Calculated properties

AuInTe2 in #160
functional: DFT (PBEsol)
formation energy: -0.15 eV/atom